moly disilicide [I4/mmm], freestanding 3.13 nm thick membrane with (001) surface orientation, made, 24 atomic layers, both faces Si-terminated and cut 1.29 Å above the next Mo layer, 300 K, current along [010], by projection on atomic spheres | DFT-r2SCAN | G_layer/G_total (ballistic, layer 1 from the top, Si): 6.4 % | G_layer/G_total (ballistic, layer 2 from the top, Mo): 17.9 % | G_layer/G_total (ballistic, layer 3 from the top, Si): 0.4 % | G_layer/G_total (ballistic, layer 4 from the top, Si): 0.8 % | G_layer/G_total (ballistic, layer 5 from the top, Mo): 8.1 % | G_layer/G_total (ballistic, layer 6 from the top, Si): 0.5 %
titanium(III) nitride [Fm-3m], freestanding 1.48 nm thick membrane with (100) surface orientation, made, 7 atomic layers, 300 K, current along [011], by projection on atomic spheres | DFT-r2SCAN | ballistic conductance projected onto layer 1 from the top (Ti + N), normalized to the total: 14.0 % | ballistic conductance projected onto layer 2 from the top (Ti + N), normalized to the total: 15.3 % | ballistic conductance projected onto layer 3 from the top (Ti + N), normalized to the total: 13.6 % | ballistic conductance projected onto layer 4 from the top (Ti + N), normalized to the total: 14.3 %
copper [Fm-3m], freestanding 5.06 nm thick membrane with (110) surface orientation, made, 40 atomic layers, 300 K, current along [1-10], by projection on atomic spheres | DFT-r2SCAN | proportion of the total ballistic conductance G_bal in atomic plane 19, counting from the top: 2.5 % | proportion of the total ballistic conductance G_bal in atomic plane 20, counting from the top: 2.5 %
nickel monoaluminide [Pm-3m], freestanding 0.61 nm thick membrane with (110) surface orientation, made, 3 atomic layers, 300 K, current along [001], by projection on atomic spheres | DFT-r2SCAN | ballistic conductance projected onto layer 1 from the top (Al + Ni), normalized to the total: 35.1 % | ballistic conductance projected onto layer 2 from the top (Al + Ni), normalized to the total: 29.9 %
Al3Sc [Pm-3m], free-standing 1.18 nm thick (111) film, 5 atomic layers, with 3.5 H atoms/nm² adsorbed in an ordered layer on the top face, 300 K, current along [10-1], by projection on atomic spheres | DFT-r2SCAN | proportion of the total ballistic conductance G_bal in the hydrogen adlayer: 0.5 % | ballistic conductance projected onto layer 1 from the top (Al + Sc), normalized to the total: 21.0 % | ballistic conductance projected onto layer 2 from the top (Al + Sc), normalized to the total: 20.9 % | ballistic conductance projected onto layer 3 from the top (Al + Sc), normalized to the total: 16.6 % | ballistic conductance projected onto layer 4 from the top (Al + Sc), normalized to the total: 19.0 % | ballistic conductance projected onto layer 5 from the top (Al + Sc), normalized to the total: 22.0 %
wolfram [Im-3m], freestanding 3.02 nm thick membrane with (111) surface orientation, made, 33 atomic layers, 300 K, current along [10-1], by projection on atomic spheres | DFT-r2SCAN | proportion of the total ballistic conductance G_bal in atomic plane 13, counting from the top: 2.8 % | proportion of the total ballistic conductance G_bal in atomic plane 14, counting from the top: 3.0 % | proportion of the total ballistic conductance G_bal in atomic plane 15, counting from the top: 3.0 % | proportion of the total ballistic conductance G_bal in atomic plane 16, counting from the top: 3.1 % | proportion of the total ballistic conductance G_bal in atomic plane 17, counting from the top: 3.1 %
tantalum monophosphide [I41md], freestanding [110]-oriented nanowire, 0.65 nm in diameter,, 10 atoms per repeat, as Ta5P5, 300 K, current along the wire, by projection on atomic spheres | DFT-r2SCAN (remark: partly reconstructed from the ideal cut) | proportion of the total ballistic conductance G_bal on atoms with reduced coordination: 86.0 %
Ru [P63/mmc], free-standing 2.99 nm thick (0001) film, 14 atomic layers, with 7.9 N atoms/nm² adsorbed in an ordered layer on the top face, 300 K, current along [11-20], by projection on atomic spheres | DFT-r2SCAN | proportion of the total ballistic conductance G_bal in the nitrogen adlayer: 0.6 % | proportion of the total ballistic conductance G_bal in atomic plane 1, counting from the top: 6.8 % | proportion of the total ballistic conductance G_bal in atomic plane 2, counting from the top: 6.8 % | proportion of the total ballistic conductance G_bal in atomic plane 3, counting from the top: 6.5 % | proportion of the total ballistic conductance G_bal in atomic plane 4, counting from the top: 6.6 % | proportion of the total ballistic conductance G_bal in atomic plane 5, counting from the top: 6.7 %
Mo3Al [Pm-3n], freestanding 0.93 nm thick membrane with (100) surface orientation, made, 7 atomic layers, both faces Al/Mo-terminated, 300 K, current along the less conductive in-plane <100> axis, by projection on atomic spheres | DFT-r2SCAN | ballistic conductance projected onto layer 7 from the top (Al + Mo), normalized to the total: 27.1 %
nickel monosilicide [Pnma], freestanding 0.84 nm thick membrane with (001) surface orientation, made, 12 atomic layers, both faces Si-terminated and cut 0.59 Å above the next Ni layer, with 5.9 F atoms/nm² adsorbed in an ordered layer on the top face, 300 K, current along [010], by projection on atomic spheres | DFT-r2SCAN | proportion of the total ballistic conductance G_bal in the fluorine adlayer: 1.3 % | G_layer/G_total (ballistic, layer 1 from the top, Si): 3.3 % | G_layer/G_total (ballistic, layer 2 from the top, Ni): 15.4 % | G_layer/G_total (ballistic, layer 3 from the top, Ni): 10.2 % | G_layer/G_total (ballistic, layer 4 from the top, Si): 3.2 % | G_layer/G_total (ballistic, layer 5 from the top, Si): 3.6 %
metallic silver [Fm-3m], freestanding [110]-oriented nanowire, 1.32 nm in diameter,, 23 atoms per repeat, 300 K, current along the wire, by projection on atomic spheres | DFT-r2SCAN | proportion of the total ballistic conductance G_bal on atoms with reduced coordination: 62.0 %
molybdenum [Im-3m], freestanding 1.1 nm thick membrane with (100) surface orientation, made, 7 atomic layers, with 10.1 N atoms/nm² adsorbed in an ordered layer on the top face, 300 K, current along [001], by projection on atomic spheres | DFT-r2SCAN (remark: magnetic here, unlike the bulk, perhaps spuriously; another spin state competes) | proportion of the total ballistic conductance G_bal in atomic plane 6, counting from the top: 6.6 % | proportion of the total ballistic conductance G_bal in atomic plane 7, counting from the top: 28.7 %
CoSi2 [Fm-3m], free-standing 1.84 nm thick (111) film, 18 atomic layers, both faces Si-terminated and cut 0.77 Å above the next Co layer, with 8.2 N atoms/nm² adsorbed in an ordered layer on the top face, 300 K, current along [10-1], by projection on atomic spheres | DFT-r2SCAN (remark: the adsorbed layer is unstable against desorbing as molecules) | proportion of the total ballistic conductance G_bal in the nitrogen adlayer: 1.8 % | G_layer/G_total (ballistic, layer 1 from the top, Si): 1.2 % | G_layer/G_total (ballistic, layer 2 from the top, Co): 8.6 % | G_layer/G_total (ballistic, layer 3 from the top, Si): 1.1 % | G_layer/G_total (ballistic, layer 4 from the top, Si): 1.4 % | G_layer/G_total (ballistic, layer 5 from the top, Co): 10.6 %
iridium [Fm-3m], freestanding 0.67 nm thick membrane with (111) surface orientation, made, 3 atomic layers, with 7.8 N atoms/nm² adsorbed in an ordered layer on the top face, 300 K, current along [10-1], by projection on atomic spheres | DFT-r2SCAN (remark: the adsorbed layer is unstable against desorbing as molecules) | proportion of the total ballistic conductance G_bal in the nitrogen adlayer: 2.0 % | proportion of the total ballistic conductance G_bal in atomic plane 1, counting from the top: 26.8 % | proportion of the total ballistic conductance G_bal in atomic plane 2, counting from the top: 35.8 % | proportion of the total ballistic conductance G_bal in atomic plane 3, counting from the top: 35.4 %
copper dialuminide [I4/mcm], freestanding 0.75 nm thick membrane with (101) surface orientation, made, 12 atomic layers, both faces Al-terminated and cut 0.34 Å above the next Cu layer, 300 K, current along [1-1-1], by projection on atomic spheres | DFT-r2SCAN | G_layer/G_total (ballistic, layer 1 from the top, Al): 5.6 % | G_layer/G_total (ballistic, layer 2 from the top, Cu): 14.4 % | G_layer/G_total (ballistic, layer 3 from the top, Al): 5.2 % | G_layer/G_total (ballistic, layer 4 from the top, Al): 5.3 % | G_layer/G_total (ballistic, layer 5 from the top, Cu): 14.1 % | G_layer/G_total (ballistic, layer 6 from the top, Al): 5.5 %
cobalt monosilicide [P213], freestanding 1.1 nm thick membrane with (100) surface orientation, made, 20 atomic layers, both faces Co/Si-terminated and cut 0.87 Å above the next Co/Si layer, with 5.2 H atoms/nm² adsorbed in an ordered layer on the top face, 300 K, current along the more conductive in-plane <100> axis, by projection on atomic spheres | DFT-r2SCAN (remark: magnetic here, unlike the bulk, perhaps spuriously; functionals differ widely on its moments) | G_layer/G_total (ballistic, layer 6 from the top, Si): 0.3 % | G_layer/G_total (ballistic, layer 7 from the top, Si): 0.5 % | G_layer/G_total (ballistic, layer 8 from the top, Co): 7.8 % | G_layer/G_total (ballistic, layer 9 from the top, Co): 9.4 % | G_layer/G_total (ballistic, layer 10 from the top, Si): 0.5 % | G_layer/G_total (ballistic, layer 11 from the top, Si): 0.5 %
osmium [P63/mmc], freestanding 4.97 nm thick membrane with (0001) surface orientation, made, 23 atomic layers, 300 K, current along [11-20], by projection on atomic spheres | DFT-r2SCAN | proportion of the total ballistic conductance G_bal in atomic plane 7, counting from the top: 4.3 % | proportion of the total ballistic conductance G_bal in atomic plane 8, counting from the top: 4.2 % | proportion of the total ballistic conductance G_bal in atomic plane 9, counting from the top: 4.2 % | proportion of the total ballistic conductance G_bal in atomic plane 10, counting from the top: 4.2 % | proportion of the total ballistic conductance G_bal in atomic plane 11, counting from the top: 4.1 % | proportion of the total ballistic conductance G_bal in atomic plane 12, counting from the top: 4.2 %
elemental tantalum [Im-3m], freestanding 0.7 nm thick membrane with (110) surface orientation, made, 3 atomic layers, with 6.5 Cl atoms/nm² adsorbed in an ordered layer on the top face, 300 K, current along [1-1-1], by projection on atomic spheres | DFT-r2SCAN | proportion of the total ballistic conductance G_bal in the chlorine adlayer: 1.4 % | proportion of the total ballistic conductance G_bal in atomic plane 1, counting from the top: 33.9 % | proportion of the total ballistic conductance G_bal in atomic plane 2, counting from the top: 23.9 % | proportion of the total ballistic conductance G_bal in atomic plane 3, counting from the top: 40.7 %
tantalum(III) nitride [P-6m2], freestanding 0.44 nm thick membrane with (11-20) surface orientation, made, 3 atomic layers, 300 K, current along [0001], by projection on atomic spheres | DFT-r2SCAN (remark: magnetic here, unlike the bulk, perhaps spuriously) | ballistic conductance projected onto layer 1 from the top (Ta + N), normalized to the total: 35.0 % | ballistic conductance projected onto layer 2 from the top (Ta + N), normalized to the total: 29.9 %
molybdenum monophosphide [P-6m2], freestanding 0.49 nm thick membrane with (11-20) surface orientation, made, 3 atomic layers, 300 K, current along [0001], by projection on atomic spheres | DFT-r2SCAN | ballistic conductance projected onto layer 1 from the top (Mo + P), normalized to the total: 25.4 % | ballistic conductance projected onto layer 2 from the top (Mo + P), normalized to the total: 49.2 %
PtAl [P213], freestanding 1.72 nm thick membrane with (110) surface orientation, made, 30 atomic layers, both faces Al-terminated and cut 0.65 Å above the next Al/Pt layer, 300 K, current along [001], by projection on atomic spheres | DFT-r2SCAN | G_layer/G_total (ballistic, layer 19 from the top, Al): 0.5 % | ballistic conductance projected onto layer 20 from the top (Al + Pt), normalized to the total: 3.7 % | G_layer/G_total (ballistic, layer 21 from the top, Pt): 3.6 % | G_layer/G_total (ballistic, layer 22 from the top, Pt): 3.9 % | ballistic conductance projected onto layer 23 from the top (Al + Pt), normalized to the total: 4.4 % | G_layer/G_total (ballistic, layer 24 from the top, Al): 0.6 %
platinum [Fm-3m], freestanding 2.94 nm thick membrane with (111) surface orientation, made, 13 atomic layers, 300 K, current along [10-1], by projection on atomic spheres | DFT-PBEsol | proportion of the total ballistic conductance G_bal in atomic plane 1, counting from the top: 7.1 % | proportion of the total ballistic conductance G_bal in atomic plane 2, counting from the top: 8.2 % | proportion of the total ballistic conductance G_bal in atomic plane 3, counting from the top: 7.7 % | proportion of the total ballistic conductance G_bal in atomic plane 4, counting from the top: 7.8 % | proportion of the total ballistic conductance G_bal in atomic plane 5, counting from the top: 7.6 % | proportion of the total ballistic conductance G_bal in atomic plane 6, counting from the top: 7.7 %
rhodium aluminide [Pm-3m], freestanding 1.05 nm thick membrane with (110) surface orientation, made, 5 atomic layers, with 8 Cl atoms/nm² adsorbed in an ordered layer on the top face, 300 K, current along [001], by projection on atomic spheres | DFT-r2SCAN (remark: the adsorbed atoms are so close that they probably repel and overlap) | proportion of the total ballistic conductance G_bal in the chlorine adlayer: 2.9 % | ballistic conductance projected onto layer 1 from the top (Al + Rh), normalized to the total: 21.7 % | ballistic conductance projected onto layer 2 from the top (Al + Rh), normalized to the total: 17.4 % | ballistic conductance projected onto layer 3 from the top (Al + Rh), normalized to the total: 12.7 % | ballistic conductance projected onto layer 4 from the top (Al + Rh), normalized to the total: 16.4 % | ballistic conductance projected onto layer 5 from the top (Al + Rh), normalized to the total: 28.9 %
WC [P-6m2], free-standing 4.12 nm thick (0001) film, 29 atomic layers, both faces W-terminated, 300 K, current along [11-20], by projection on atomic spheres | DFT-r2SCAN | G_layer/G_total (ballistic, layer 7 from the top, W): 4.4 % | G_layer/G_total (ballistic, layer 8 from the top, C): 0.8 % | G_layer/G_total (ballistic, layer 9 from the top, W): 4.7 % | G_layer/G_total (ballistic, layer 10 from the top, C): 1.0 % | G_layer/G_total (ballistic, layer 11 from the top, W): 5.0 % | G_layer/G_total (ballistic, layer 12 from the top, C): 1.0 %
NiSi2 [Fm-3m], free-standing 0.62 nm thick (111) film, 6 atomic layers, both faces Si-terminated and cut 0.78 Å above the next Ni layer, with 8 N atoms/nm² adsorbed in an ordered layer on the top face, 300 K, current along [10-1], by projection on atomic spheres | DFT-r2SCAN (remark: the adsorbed layer is unstable against desorbing as molecules) | proportion of the total ballistic conductance G_bal in the nitrogen adlayer: 23.7 % | G_layer/G_total (ballistic, layer 1 from the top, Si): 7.9 % | G_layer/G_total (ballistic, layer 2 from the top, Ni): 30.7 % | G_layer/G_total (ballistic, layer 3 from the top, Si): 6.6 % | G_layer/G_total (ballistic, layer 4 from the top, Si): 4.7 % | G_layer/G_total (ballistic, layer 5 from the top, Ni): 20.5 %
elemental rhodium [Fm-3m], freestanding 1.76 nm thick membrane with (111) surface orientation, made, 8 atomic layers, with 8 O atoms/nm² adsorbed in an ordered layer on the top face, 300 K, current along [10-1], by projection on atomic spheres | DFT-r2SCAN (remark: magnetic here, unlike the bulk, perhaps spuriously; functionals differ widely on its moments) | proportion of the total ballistic conductance G_bal in the oxygen adlayer: 0.7 % | proportion of the total ballistic conductance G_bal in atomic plane 1, counting from the top: 10.9 % | proportion of the total ballistic conductance G_bal in atomic plane 2, counting from the top: 12.8 % | proportion of the total ballistic conductance G_bal in atomic plane 3, counting from the top: 12.4 % | proportion of the total ballistic conductance G_bal in atomic plane 4, counting from the top: 12.4 % | proportion of the total ballistic conductance G_bal in atomic plane 5, counting from the top: 12.3 %
rhodium monosilicide [P213], freestanding 0.81 nm thick membrane with (111) surface orientation, made, 12 atomic layers, unlike faces with the top one Rh-terminated and cut 0.81 Å above the next Si layer, 300 K, current along [10-1], by projection on atomic spheres | DFT-r2SCAN (remark: very sensitive to the Fermi level) | G_layer/G_total (ballistic, layer 1 from the top, Rh): 6.3 % | G_layer/G_total (ballistic, layer 2 from the top, Si): 3.0 % | G_layer/G_total (ballistic, layer 3 from the top, Rh): 15.8 % | G_layer/G_total (ballistic, layer 4 from the top, Si): 0.6 % | G_layer/G_total (ballistic, layer 5 from the top, Rh): 6.0 % | G_layer/G_total (ballistic, layer 6 from the top, Si): 2.5 %
ruthenium monoaluminide [Pm-3m], freestanding 0.78 nm thick membrane with (111) surface orientation, made, 9 atomic layers, both faces Al-terminated, with 6.5 H atoms/nm² adsorbed in an ordered layer on the top face, 300 K, current along [10-1], by projection on atomic spheres | DFT-r2SCAN | proportion of the total ballistic conductance G_bal in the hydrogen adlayer: 0.4 % | G_layer/G_total (ballistic, layer 1 from the top, Al): 2.6 % | G_layer/G_total (ballistic, layer 2 from the top, Ru): 29.9 % | G_layer/G_total (ballistic, layer 3 from the top, Al): 1.3 % | G_layer/G_total (ballistic, layer 4 from the top, Ru): 14.3 % | G_layer/G_total (ballistic, layer 5 from the top, Al): 0.7 %
cobalt metal [P63/mmc], freestanding 0.49 nm thick membrane with (11-20) surface orientation, made, 4 atomic layers, 300 K, current along [0001], by projection on atomic spheres | DFT-PBEsol | proportion of the total ballistic conductance G_bal in atomic plane 1, counting from the top: 24.6 % | proportion of the total ballistic conductance G_bal in atomic plane 2, counting from the top: 25.4 %
titanium disilicide [Fddd], freestanding [010]-oriented nanowire, 0.95 nm in diameter,, with a the shortest axis and c the longest, 42 atoms per repeat, as Ti14Si28, 300 K, current along the wire, by projection on atomic spheres | DFT-r2SCAN (remark: partly reconstructed from the ideal cut) | proportion of the total ballistic conductance G_bal on atoms with reduced coordination: 81.0 %
gold [Fm-3m], freestanding [111]-oriented nanowire, 1.47 nm in diameter,, 69 atoms per repeat, 300 K, current along the wire, by projection on atomic spheres | DFT-r2SCAN (remark: the k-mesh may miscount a channel) | proportion of the total ballistic conductance G_bal on atoms with reduced coordination: 59.0 %
cobalt monoaluminide [Pm-3m], freestanding [100]-oriented nanowire, 1.27 nm in diameter,, 32 atoms per repeat, as Al16Co16, 300 K, current along the wire, by projection on atomic spheres | DFT-PBEsol | proportion of the total ballistic conductance G_bal on atoms with reduced coordination: 75.0 %